Calculated properties

BaGe₂PdSi (I4mm, tetragonal) (+2.25% equibiaxial strain in (001), other strain components zero) was studied in PBEsol, where its electronic DOS in a window of about ±0.2 eV centered on the Fermi energy equals 0.394 states/eV per atom, its ΔE vs. the undeformed cell equals 11.53 meV/atom and its avg. in-plane stress (+ = tension) equals 3.900 GPa.
Within HLE16, BaCaMnO₄ (Fmm2, orthorhombic) (remark: doubtful: the gap is so narrow that the bands may be crossed or inverted) is found to have a calculated electronic band gap of 0.0 eV.
C2BrNO (P-1) (on the lattice of C2ClNO) was studied in r2SCAN+rVV10 (remark: doubtful), where its harmonic mean of the directional hole effective masses equals 2.952 m_e.
Within PBEsol+D3(BJ), C₁₈H₁₄O₂S₂ (P1̄, triclinic) (at p = 1 GPa) is found to have a harmonic mean of the directional hole effective masses of 1.476 m_e.
Within PBEsol, cubic O₃SrV is found to have an electronic DOS in a window of about ±0.2 eV centered on the Fermi energy of 0.321 states/eV per atom and an electron spin polarization in an energy window around E_F of 10.67 %.
Mn3MoO6 (R-3) was studied in HSEsol, where its calculated electronic band gap equals 1.2 eV.
Sr5BiPO2 (Cm) was studied in MACE-MPA-0 (machine-learned potential), where its V/N equals 28 Å3/atom.
O₉Sc₂Sr₃Zr (P3̄m1, trigonal) (lattice fixed to that of Ba₃Sc₂ZrO₉) was studied in vdW-DF-cx, where its electronic DOS in a window of about ±0.4 eV centered on the Fermi energy equals 0.741 states/eV per atom.
Within MN12-SX, Zn4GeSb3 (Pm-3m) (remark: doubtful) is found to have an electronic DOS in a window of about ±0.2 eV centered on the Fermi energy of 0.366 states/eV per atom.
Within GW (G₀W₀@HSE06), SnS2O8 (C2/m) is found to have a calculated electronic band gap of 6.6 eV.
Within HSE06, S₂TeY₂ (P3̄m1, trigonal) is found to have an E_f of -2.1 eV/atom.
In experiments on CoSn2 (I4/mcm), a = 6.36 Å (tI12). Within r²SCAN, cobalt distannide (I4/mcm, tetragonal) is found to have a unit-cell edge length a of 6.314 angstrom, a c of 5.432 angstrom, a D_calc of 9.089 g/cm^3, an avg. NN distance r_NN of 2.716 angstrom, a minimum distance from Co to its nearest neighbors of 2.716 angstrom and a maximum first-shell Co–neighbour separation r_max of 2.716 angstrom.